Simulation summary

With LAK ΔSCF on r2SCAN geometries, we obtain for an O atom (neighbours Zn at 1.99 Å (which has 4 O), Zn at 2.02 Å (4 O), Zn at 2.05 Å (4 O), Zn at 2.20 Å (4 O)) in a-In-Zn-O (cation ratio In:Zn = 1:5) (quenched structure 5, no defects) (remark: not checked against measurements; a learned potential made the glass) an O 1s chemical shift in binding energy, referenced to the average of all O sites in the defect-free film of -0.12 eV.
Calculations on an O atom (of a hydroxyl; neighbours In at 2.19 Å (which has 6 O), In at 2.20 Å (6 O), In at 2.34 Å (4 O); H at 0.974 Å; 0.97 Å from the defect) at interstitial H (charge -1; as a hydroxyl; nearest metals In at 2.5 Å, Ga at 2.6 Å, In at 2.6 Å, In at 2.7 Å and In at 3.3 Å) in a-In-Ga-O (cation ratio In:Ga = 2:1) with r2SCAN ΔSCF (remark: a learned potential made the glass; metals trap two of the electrons, and in HSE06 such forms are almost never as stable as charge +1; without the cell's charged background, about 0.2 eV higher per unit of positive charge) yield an O 1s chemical shift in binding energy, referenced to the average of all O sites in the defect-free film of 0.99 eV.
Calculations on an O atom (neighbours Ga at 1.84 Å (which has 4 O), Ga at 1.90 Å (5 O), In at 2.11 Å (5 O); 2.9 Å from the defect) at an O vacancy (charge +2; the missing O was bonded to 2 Ga and 1 Zn; nearest metals Ga at 1.9 Å, Zn at 2.6 Å, Ga at 2.6 Å, Ga at 3.3 Å and Zn at 3.4 Å) in amorphous mixed oxide of indium, gallium and zinc in the atomic proportions 1:3:2 with HSE06 ΔSCF on r2SCAN geometries (remark: not checked against measurements; a learned potential made the glass; without the cell's charged background, about 0.2 eV higher per unit of positive charge) yield an O 1s chemical shift in binding energy, referenced to the average of all O sites in the defect-free film of 0.12 eV.
Calculations on an O atom (of a hydroxyl; neighbours Ga at 1.87 Å (which has 4 O), Zn at 2.06 Å (4 O), Ga at 2.32 Å (6 O); H at 0.979 Å; 0.98 Å from the defect) at an O vacancy holding two H (charge +2; as one H on metal and a hydroxyl; the missing O was bonded to 2 Ga and 1 Zn; nearest metals Ga at 1.7 Å, Zn at 2.0 Å, Ga at 2.5 Å, Zn at 2.9 Å and Ga at 3.1 Å) in amorphous Ga-Zn oxide (Ga:Zn = 2:1) with HSE06 ΔSCF on r2SCAN geometries (remark: a learned potential made the glass; includes a lasting rearrangement of the glass; without the cell's charged background, about 0.2 eV higher per unit of positive charge) yield an O 1s chemical shift in binding energy, referenced to the average of all O sites in the defect-free film of 1.74 eV.
With PBEsol ΔSCF on r2SCAN+rVV10 geometries, we obtain for an O atom (in HIOSb; bonded to H and Sb; accepting an H bond from O, donating an H bond to O) of the adsorbed product of the step O-SbI2* + H2O → O-SbI(OH)* + HI (earlier: SbI3 binds at O-H and loses I as HI) on OH-terminated α-cristobalite SiO2(101) bearing 4.9 single Si–OH groups per square nanometer (adsorbate coverage of 0.61 per nm²) (remark: not checked against measurements; the product may have lower forms; less sure, as electrons probably drifted into a level that the hole pulls down) a ΔBE(O 1s) vs. gas-phase H2O (reference O bonded to 2 H) of -2.15 eV.
Calculations on the S_O-Mg_Ga associate in monoclinic gallium oxide (charge +1, on the Ga site with 6 O at 1.94 to 2.07 Å and the O site with 3 Ga at 1.84 to 1.94 Å, atom: O with 1 S at 1.70 Å and 2 Ga at 1.96 to 2.18 Å, 1.7 Å from the defect) with PBEsol ΔSCF on r2SCAN geometries (remark: such values missed their lab check) yield an O 1s binding energy shift with respect to the corresponding site in the pristine bulk of 2.07 eV and an O 1s core-level binding energy shift relative to the average over O sites in the perfect crystal of 1.86 eV.
With LAK ΔSCF on r2SCAN geometries, we obtain for an O atom (of a hydroxyl; neighbours Ga at 1.89 Å (which has 4 O), Ga at 1.92 Å (5 O); H at 0.972 Å; 0.97 Å from the defect) at interstitial H (charge -1; as a hydroxyl; nearest metals Ga at 2.6 Å, Ga at 2.6 Å, Ga at 2.8 Å, Ga at 3.4 Å and Zn at 3.4 Å) in amorphous mixed oxide of indium, gallium and zinc in the atomic proportions 2:3:1 (remark: a learned potential made the glass; it may ionize in a larger cell; metals trap two of the electrons, and in HSE06 such forms are almost never as stable as charge +1; without the cell's charged background, about 0.2 eV higher per unit of positive charge) an O 1s chemical shift in binding energy, referenced to the average of all O sites in the defect-free film of 2.38 eV.
With r2SCAN ΔSCF on HSE06 geometries, we obtain for an O atom (bonded to 1 H at 0.98 Å, 1 Ga at 1.91 Å and 1 Zn at 2.04 Å; bonded to the added H; 1.6 Å into the amorphous InGa3Zn2O8 from the interface) at Sn on Ga's site with added H (charge 0; 1.1 Å into the amorphous InGa3Zn2O8 from the interface) in a stack of a-Al2O3 on a-InGa3Zn2O8 (remark: atoms' shifts narrowly missed their lab check; one small model of the interface) an O 1s CLS vs. the same atom with the defect absent of 0.88 eV.